UO2F2 [R-3m] was studied in r2SCAN+rVV10 shifted to the HSE06 gap, where its onset of direct absorption at 1 per μm equals 5.43 eV, its theoretical onset above band gap equals 0.43 eV, its onset of direct absorption at 10 per μm equals 6.39 eV, its direct absorption at 589 nm equals 0.00 per μm and its efficiency of an ideal solar cell 0.5 μm thick by direct absorption equals 0.0 %.
Within r2SCAN+U, K2CaVF6 [Fm-3m] is found to have an energy of formation of -3.39 eV/atom.
Within r²SCAN, Ca8RuAg2 [Cm] is found to have a plasma frequency of 2.51 eV, a rms Fermi velocity of 3.53 ×10⁵ m/s, a resistivity times mean free path of 29.1 ×10⁻¹⁶ Ω m², a lowest plasma frequency of 2.22 eV, a highest plasma frequency of 2.67 eV and a resistivity times mean free path along best axis of 24.6 ×10⁻¹⁶ Ω m².
Within r²SCAN, Lu3Ge4 [Cmcm] is found to have a resistivity times mean free path along worst axis of 35.1 ×10⁻¹⁶ Ω m².